a shorted capacitor of wurtzite Al0.67Sc0.33N (0001) between Pt(111) electrodes, 8 cation planes thick, ordered alloy with zigzag chains of the rarer cation, fcc Pt strained to fit the film, abrupt single-domain model, with Ru in place of the metal of the electrode's first plane at its top interface, polarized toward the top interface; RPBE on r2SCAN+rVV10 geometries (remark: not checked against measurements); electric field across the film thickness (negative when opposing the polarisation): 0.1 MV/cm
C in Fd-3m, Mn on C's site, charge 0, spin 1/2, about D2d symmetry, nucleus: C with 4 C at 1.54 to 1.55 Å, 2.96 Å from the atom with the most spin, mean of 8 alike; r2SCAN on HSE06 geometries; Voronoi atomic spin population ρ: -0.001 electrons